Calculated properties

crystal & space group & case & functional & remark & result & observed \\
\hline
Zn2GeO4 & #148 & - & LDA & doubtful: it includes the strain energy of another functional's geometry & formation enthalpy -1.86 eV per atom & - \\
W8Mo & I4/mmm & neutral W vacancy (next to 2 Mo and 6 W), 27-atom cell, W-rich & r²SCAN & doubtful & defect formation energy 3.74 eV & - \\
Mn4CoCu7Al4 & #215 & - & r²SCAN & - & net magnetic moment μ 1.01 Bohr magnetons per atom & - \\
chalcopyrite MgGeP2 & - & - & HSE06 & - & theoretical largest gap near E_F 2.102 eV; theoretical electronic gap between occupied and empty levels 2.102 eV & MgGeP2 (sphalerite, F-43m): band gap = 2.0 eV \\
Hf5Te4 & I4/m & I substituting for Te, 1 in 12 & MACE-MPA-0 (machine-learned potential) & - & substitutional energy 1.11 eV & - \\
Y5Cu4Al & P4/mmm & (110) surface, 9.7 Å film & r²SCAN & - & average nearest-neighbour interatomic distance 2.849 Å; film thickness (nucleus to nucleus) 7.593 Å; separation of the closest pair of atoms 2.794 Å & - \\
Sc4GaAlN2 & #187 & - & r²SCAN & - & a 3.214 Å; unit-cell parameter c 14.25 Å; density 3.968 g/cm^3; average nearest-neighbour interatomic distance 2.414 Å; separation of the closest pair of atoms 2.224 Å & - \\
Au2Ag3Zn6(100) surface & #12 & 6.2 Å film & LDA & doubtful & average DOS within approximately ±0.2 eV of the Fermi level 0.264 states/eV per atom & - \\
CuCdAlTe3 & Cm & (010) surface, 8.7 Å film & HISS & - & theoretical E_g (direct) 2.441 eV & - \\
WPt8 & I4/mmm & (001) surface, 7.8 Å film & r2SCAN+SOC & - & vacuum work function 5.44 eV & - \\
Bi2Te3 & #62 & isolated sheet, 2 layers & rVV10 & - & E_vac − E_CBM 4.40 eV & Bi2Te3 (R-3m): electron affinity = 5.2 eV \\
FeMn2S4 & #8 & neutral point defect Fe_i, 28-atom cell & HSE06 & - & average DOS within approximately ±0.4 eV of the Fermi level 0.158 states/eV per atom; spin polarization near the Fermi level -10.71 %; net magnetic moment of the simulation cell (spin only) 6.163 Bohr magnetons; largest atomic spin magnetic moment 4.142 Bohr magnetons & - \\
β′-MoO3 & P21/c & Co substituting for Mo (site 1 of 2), 1 in 8 & PBEsol & doubtful: the cell isn't fully relaxed & net magnetic moment of the simulation cell (spin only) 3 Bohr magnetons; largest atomic spin magnetic moment 1.312 Bohr magnetons & - \\
Pb2HfSnO6 & R3 & neutral Pb vacancy (site 1 of 2), 30-atom cell & HSE06 & - & theoretical largest gap near E_F 2.080 eV; theoretical electronic gap between occupied and empty levels 1.123 eV & - \\
Ta5Nb3 & #123 & - & PET-OMAD-S (machine-learned potential) & - & bulk modulus K 164 GPa & - \\
BaSrBiSbO6 & R3 & Rb substituting for Ba, 1 in 4 & mTASK & - & theoretical largest gap near E_F 2.747 eV; theoretical electronic gap between occupied and empty levels 0.000 eV & - \\